First-principles data

| compound | symmetry | case | theory | E_opt (lowest bright exciton, band gap from HSE06) [eV] |
|---|---|---|---|---|
| O₂Th | Fm-3m | gap: HSE06 | the Bethe-Salpeter equation (on r2SCAN's bands, from HSE06's gap) | 5.77 |
| AgScO2 | P63/mmc | gap: HSE06 | the Bethe-Salpeter equation (on r2SCAN's bands, from HSE06's gap) | 4.07 |